DFT results

Task: estimate the DFT-PBEsol result for nickel on the cobalt site (Ni_Co) in AlBe4Co (F-43m) (sublattice concentration 1/8) (remark: doubtful: the moment doesn't fit the electron count, so bands are partly filled on this k-mesh).
Answer: net spin moment of the cell 0.551 μB and largest spin moment on one atom 0.071 μB

Task: estimate the r²SCAN+rVV10 result for P substituting for O (site 2 of 3) in Cd3ZnO4 (Pmn21) (1 in 16).
Answer: net spin moment of the cell 1.003 μB and largest spin moment on one atom 0.353 μB

Q: What does rVV10 give for a neutral Sr vacancy in SrPb2O2Cl2 (C2/m) (28-atom cell)?
A: The net spin moment of the cell is 2 μB and the largest spin moment on one atom is 0.258 μB.

Task: estimate the DFT-PBEsol result for a neutral Mn vacancy (6-fold site) in Nb6Mn3O11 (P-3m1) (40-atom cell) (remark: not the ground state).
Answer: net spin moment of the cell 23 μB and largest spin moment on one atom 4.167 μB

Q: What does optB88-vdW give for the neutral copper interstitial (Cu_i) in MnS2O6F2 (manganese(II) fluorosulfate) (P-3) (33-atom supercell)?
A: The net spin moment of the cell is 14 μB and the largest spin moment on one atom is 4.499 μB.

Task: estimate the r²SCAN+D3(BJ) result for tin on the niobium site (Sn_Nb) in NbO5V (C2/m) (sublattice concentration 1/6).
Answer: net spin moment of the cell 1 μB and largest spin moment on one atom 0.588 μB

Q: What does DFT-r2SCAN give for neutral antisite indium on the phosphorus sublattice (In_P) (site 1 of 3) in AlIn5P4Sb2 (Pmm2) (24-atom supercell) (remark: doubtful)?
A: The net spin moment of the cell is 0.224 μB and the largest spin moment on one atom is 0.029 μB.

Task: estimate the mBEEF result for gold on the cadmium site (Au_Cd) (site 1 of 4) in Cd4Mg3S6Se (Cm) (sublattice concentration 1/8).
Answer: net spin moment of the cell 1.002 μB and largest spin moment on one atom 0.259 μB

Task: estimate the DFT-HSE06 result for oxygen on the nitrogen site (O_N) in N2NaTa (I-42d) (sublattice concentration 1/16) (remark: doubtful).
Answer: net spin moment of the cell 0.500 μB and largest spin moment on one atom 0.029 μB

Task: estimate the DFT-r2SCAN result for the neutral hydrogen interstitial (H_i) in AlB6N7 (C2) (56-atom supercell) (remark: doubtful: the cell isn't fully relaxed).
Answer: net spin moment of the cell 1 μB and largest spin moment on one atom 0.175 μB

Q: What does PBEsol+D3(BJ) give for a neutral Ga vacancy (site 1 of 3) in GaAlAs2 (P3m1) (48-atom cell) (remark: doubtful)?
A: The net spin moment of the cell is 0.992 μB.

Task: estimate the r²SCAN+D3(BJ)-ATM result for tellurium on the iodine site (Te_I) (site 2 of 4) in I4Ra (P-1) (sublattice concentration 1/24).
Answer: net spin moment of the cell 1 μB and largest spin moment on one atom 0.490 μB

Task: estimate the DFT-HSE06 result for a neutral niobium-site vacancy (V_Nb) in Fe9Nb2Zr (R-3m) (36-atom supercell).
Answer: net spin moment of the cell 56.74 μB and largest spin moment on one atom 2.776 μB

Q: What does r²SCAN+rVV10 give for a neutral copper-site vacancy (V_Cu) in CuHfKS3 (Cmcm) (36-atom supercell) (remark: doubtful: the moment doesn't fit the electron count, so bands are partly filled on this k-mesh)?
A: The net spin moment of the cell is 0.586 μB and the largest spin moment on one atom is 0.066 μB.

Task: estimate the DFT-r2SCAN result for iron on the molybdenum site (Fe_Mo) (site 2 of 2) in Mo2O9Zn3 (P21/m) (sublattice concentration 1/4).
Answer: net spin moment of the cell 2 μB and largest spin moment on one atom 1.352 μB

Task: estimate the DFT-PBEsol result for neutral antisite titanium on the tantalum sublattice (Ti_Ta) (8-fold site) in MgO8Ta2Ti (C2) (24-atom supercell).
Answer: net spin moment of the cell 0.909 μB and largest spin moment on one atom 0.093 μB

Task: estimate the r²SCAN+rVV10 result for substitutional aluminum (Al_Si) (site 1 of 4) in Si (silicon) (C2/m) (2.08% Al doping) (remark: doubtful).
Answer: net spin moment of the cell 0.249 μB and largest spin moment on one atom 0.022 μB

Q: What does DFT (LDA) give for molybdenum on the copper site (Mo_Cu) in Cu3N (copper(I) nitride) (Pm-3m) (sublattice concentration 1/24) (remark: doubtful: the moment doesn't fit the electron count, so bands are partly filled on this k-mesh)?
A: The net spin moment of the cell is 1.159 μB and the largest spin moment on one atom is 0.871 μB.

Task: estimate the DFT-r2SCAN result for a neutral gallium-site vacancy (V_Ga) (site 4 of 5) in AlGa5P3Sb3 (Pmm2) (24-atom supercell) (remark: doubtful: the moment doesn't fit the electron count, so bands are partly filled on this k-mesh).
Answer: net spin moment of the cell 1.719 μB and largest spin moment on one atom 0.275 μB

Task: estimate the DFT-PBEsol result for phosphorus on the oxygen site (P_O) (site 7 of 8) in CuLaO8W2 (P-1) (sublattice concentration 1/16).
Answer: net spin moment of the cell 1 μB and largest spin moment on one atom 0.262 μB

Task: estimate the DFT-PBEsol result for titanium on the scandium site (Ti_Sc) in CuO4Ra2Sc (P4/mmm) (sublattice concentration 1/4).
Answer: net spin moment of the cell 0.926 μB and largest spin moment on one atom 0.083 μB

Q: What does r²SCAN+rVV10 give for a neutral palladium-site vacancy (V_Pd) in Hf2Ni9Pd (P4/mmm) (48-atom supercell) (remark: doubtful)?
A: The net spin moment of the cell is 9.745 μB.

Q: What does DFT-r2SCAN give for a neutral zinc-site vacancy (V_Zn) (site 1 of 2) in CdO3Zn2 (P21) (24-atom supercell)?
A: The net spin moment of the cell is 2 μB and the largest spin moment on one atom is 0.367 μB.

Task: estimate the r²SCAN+rVV10 result for Na substituting for Al in AlSb (F-43m) (1 in 16) (remark: doubtful: the moment doesn't fit the electron count, so bands are partly filled on this k-mesh).
Answer: net spin moment of the cell 0.889 μB and largest spin moment on one atom 0.075 μB

Q: What does PBEsol+D3(BJ) give for a neutral phosphorus-site vacancy (V_P) in ordered CsMg0.5Cd0.5P (P-4m2) (24-atom supercell) (remark: doubtful: the run may have ended in a false, metastable or unconverged electronic or spin state)?
A: The net spin moment of the cell is 0.000 μB and the largest spin moment on one atom is 0.000 μB.

Q: What does DFT-r2SCAN give for Nb substituting for Si in In2Si2O7 (C2/m) (25% Nb) (remark: doubtful: the moment doesn't fit the electron count, so bands are partly filled on this k-mesh)?
A: The net spin moment of the cell is 0.835 μB and the largest spin moment on one atom is 0.376 μB.

Task: estimate the r²SCAN+D3(BJ)-ATM result for a neutral oxygen-site vacancy (v_O) (site 2 of 4) in O7P2V (P1) (40-atom supercell).
Answer: net spin moment of the cell 4 μB and largest spin moment on one atom 0.773 μB

Task: estimate the PBEsol+D3(BJ) result for antimony on the zinc site (Sb_Zn) (next to 4 S) in S2SeZn3 (P31m) (5.56% Sb doping).
Answer: net spin moment of the cell 1 μB and largest spin moment on one atom 0.560 μB

Task: estimate the DFT-HSE06 result for zinc on the gallium site (Zn_Ga) (site 1 of 2) in B3Ga2N5 (Cm) (sublattice concentration 1/6) (remark: doubtful).
Answer: net spin moment of the cell 0.000 μB and largest spin moment on one atom 0.000 μB

Task: estimate the DFT-r2SCAN result for niobium on the zirconium site (Nb_Zr) in CrN4Ti2Zr (P4/mmm) (sublattice concentration 1/4) (remark: doubtful).
Answer: net spin moment of the cell 11.07 μB

Task: estimate the WC result for iron on the zinc site (Fe_Zn) (site 2 of 2) in CaO3Zn2 (P3m1) (sublattice concentration 1/8) (remark: doubtful: the moment doesn't fit the electron count, so bands are partly filled on this k-mesh).
Answer: net spin moment of the cell 4.376 μB and largest spin moment on one atom 3.302 μB

Q: What does DFT-r2SCAN give for phosphorus on the oxygen site (P_O) (site 1 of 2) in HfMgO6Y2 (R3) (sublattice concentration 1/24)?
A: The net spin moment of the cell is 1 μB and the largest spin moment on one atom is 0.411 μB.